1. Tl₂CoF₄ (thallium cobalt fluoride) [C2/m]: r2SCAN+U volume 16.8 A^3/atom
2. Cs₂Hg₃Se₄ (cesium mercury selenide) [Ibam]: HSE06 calculated min. direct gap 2.27 eV [expt.: band gap = 2.6 eV]
3. LuVF6 [Imma]: r2SCAN+U volume 20.6 A^3/atom
4. NaTl₃Te₄ (sodium thallium telluride) [I422]: HSEsol calculated min. direct gap 0.94 eV, ρ 7.58 g/cm^3
5. Pt5Cu4Sb [P-1]: r²SCAN spin polarization of the current (negative for minority spin) 0.0 %
6. KCaPd₂H₆ (potassium calcium palladium hydride) [Fm-3m], element: H: PBEsol, harmonic minimum PBEsol ω_opt at Γ (< 0 if imaginary) 156 cm-1, ω_max(Γ) (PBEsol, no NAC) 1163 cm-1, lowest cell-doubling zone-boundary phonon frequency from PBEsol (imaginary frequencies given as negative) 102 cm-1, PBEsol frequency of the most unstable phonon mode (negative, or 0 if no mode is unstable) 0 cm-1, ω_max (PBEsol phonons) 1216 cm-1, average phonon frequency (PBEsol) 590 cm-1
7. TiVF6 [P-1]: r2SCAN+U formation energy per atom -3.45 eV/atom
8. Li-Tb-Mg-Cd compound LiTbMgCd₄ [I-4m2]: r²SCAN formation energy per atom -0.29 eV/atom
9. IrIn2 [Fddd]: GGA-PBE ρ 11.38 g/cm^3, energy relative to competing phases -13 meV/atom, cohesion energy 4.14 eV/atom, DOS(EF) 0.54 per eV per atom
10. LuYTaVO₈ [C2]: HSE06 calculated min. direct gap 4.25 eV
11. Ag₃MnO₄ (silver manganese oxide) [P-43n]: r2SCAN+U largest atomic magnetic moment 1.64 Bohr magnetons, net magnetization 0.00 T, magnetic energy difference ΔE = E_other − EFM (lowest-energy other order) -16.3 meV per magnetic atom
12. Mg-Ag compound Mg₇Ag [Fm-3m]: r²SCAN volume 21.3 A^3/atom